Calculated properties

Task: estimate the HSE06 hybrid DFT result for bismuth on the antimony site (Bi(Sb)) (10-fold site) in Au7Sb3 [C2/m] (8.33% Bi).
Answer: DOS near EF (about ±0.4 eV) 0.303 states/eV per atom

Q: What does r2SCAN+D3(BJ) give for vanadium on the niobium site (4-fold site) in ordered NbWS2.5Te1.5 [Pm] (1 in 4)?
A: The DOS near EF (about ±0.4 eV) is 0.270 states/eV per atom, the spin polarization around the Fermi energy is -8.11 %, the net spin magnetisation per cell is 2.395 μ_B and the maximum atom-resolved spin moment is 1.494 μ_B.

Q: What does HSE06 hybrid DFT give for silicon on the antimony site (Si(Sb)) in Zr5RuSb3 [P63/mcm] (1 in 12)?
A: The DOS near EF (about ±0.4 eV) is 0.510 states/eV per atom.

Task: estimate the HSE06 hybrid DFT result for CaIn2SnTe4 [P2/m].
Answer: DOS near EF (about ±0.4 eV) 0.389 states/eV per atom

Q: What does BEEF-vdW give for gallium on the nickel site (Ga(Ni)) in Nb3NiSe6 [P6322] (1 in 4) (remark: not the ground state)?
A: The DOS near EF (about ±0.4 eV) is 0.589 states/eV per atom, the spin polarization around the Fermi energy is 0.07 %, the net spin magnetisation per cell is 4.583 μ_B and the maximum atom-resolved spin moment is 0.810 μ_B.

Q: What does DFT (PBEsol) give for Y3NiIn2Ga3 [P31m]?
A: The DOS near EF (about ±0.4 eV) is 0.406 states/eV per atom.

Task: estimate the DFT (PBEsol) result for Pb2RuBiO6 [P21/c] (remark: not the ground state).
Answer: DOS near EF (about ±0.4 eV) 0.325 states/eV per atom, spin polarization around the Fermi energy 2.47 %, GH 36.53 GPa, Hill Young's modulus EH 99.08 GPa, maximum atom-resolved spin moment 1.413 μ_B and Hill-averaged Poisson ratio 0.356

Q: What does rVV10 give for PtSSe [Cm]?
A: The DOS near EF (about ±0.4 eV) is 0.190 states/eV per atom, the GH is 31.49 GPa, the Hill Young's modulus EH is 78.11 GPa and the Hill-averaged Poisson ratio is 0.240.

Q: What does optPBE-vdW give for Sc3Pd2Ge4 [C2/m]?
A: The DOS near EF (about ±0.4 eV) is 0.420 states/eV per atom.

Task: estimate the r2SCAN meta-GGA result for W2MoAl3N6 [P3m1] (remark: doubtful).
Answer: DOS near EF (about ±0.4 eV) 0.280 states/eV per atom

Q: What does r2SCAN meta-GGA give for Ag5BiTe6 [C2/m]?
A: The DOS near EF (about ±0.4 eV) is 0.508 states/eV per atom.

Q: What does DFT (PBEsol) give for niobium on the vanadium site (Nb(V)) (next to 1 S and 5 Se) in ordered MoVS2.5Se1.5 [Pm] (1 in 4)?
A: The DOS near EF (about ±0.4 eV) is 0.541 states/eV per atom.

Task: estimate the AM05 result for Mg6LaCu2 [P4/mmm] (remark: doubtful: the k-mesh, or the interpolation on it, may be too coarse).
Answer: DOS near EF (about ±0.4 eV) 0.563 states/eV per atom

Q: What does SG4 give for Ta substituting for Zr (site 1 of 3) in Zr5Ga2C3 [C2/m] (1 in 15)?
A: The DOS near EF (about ±0.4 eV) is 0.330 states/eV per atom.

Q: What does r2SCAN meta-GGA give for indium on the palladium site (In(Pd)) (site 3 of 3) in La2Pd4GaAs3 [C222] (1 in 12)?
A: The DOS near EF (about ±0.4 eV) is 0.407 states/eV per atom.

Task: estimate the r2SCAN meta-GGA result for a neutral copper-on-rhodium antisite defect (Cu(Rh)) in RhCu2In [I-4m2] (32-atom cell).
Answer: DOS near EF (about ±0.4 eV) 0.358 states/eV per atom

Q: What does HSE06 hybrid DFT give for gallium on the platinum site (Ga(Pt)) in NbPt2 [Immm] (1 in 18)?
A: The DOS near EF (about ±0.4 eV) is 0.394 states/eV per atom.

Q: What does r2SCAN+D3(BJ) give for a neutral vacancy on the copper sublattice (V(Cu)) (site 1 of 3) in Ag4Cu3 [R3m] (28-atom cell)?
A: The DOS near EF (about ±0.4 eV) is 0.268 states/eV per atom.

Q: What does HSE03 give for a neutral N interstitial in CaNiRuGe2 [I-4m2] (25-atom cell)?
A: The DOS near EF (about ±0.4 eV) is 0.302 states/eV per atom.

Q: What does HSE06 hybrid DFT give for calcium on the strontium site (Ca(Sr)) in Sr3Ni4Cu4 [I-42m] (1 in 9) (remark: doubtful: the average over energy may be far from the value at the Fermi level itself, and can even change the other way)?
A: The DOS near EF (about ±0.4 eV) is 0.259 states/eV per atom.

Task: estimate the DFT-LDA result for beryllium on the silicon site (Be(Si)) in tantalum disilicide [P3112] (1 in 18).
Answer: DOS near EF (about ±0.4 eV) 0.277 states/eV per atom

Task: estimate the DFT (PBEsol) result for TaWN [P31m].
Answer: DOS near EF (about ±0.4 eV) 0.486 states/eV per atom

Q: What does r2SCAN meta-GGA give for MnAu2Al [P63/mmc]?
A: The DOS near EF (about ±0.4 eV) is 0.254 states/eV per atom, the spin polarization around the Fermi energy is -2.27 % and the maximum atom-resolved spin moment is 4.422 μ_B.

Task: estimate the r2SCAN meta-GGA result for Ti5Cr3N8 [P4mm].
Answer: DOS near EF (about ±0.4 eV) 0.347 states/eV per atom, spin polarization around the Fermi energy -7.35 %, GH 192.5 GPa, Hill Young's modulus EH 469.5 GPa, single-crystal elastic constant C11 527.9 GPa and single-crystal elastic constant C12 171.6 GPa